First-principles data

Within hybrid DFT (HSE06), Ag2TlGaSSe3 (space group P1) is found to have a volume of 26.3 Å³ per atom.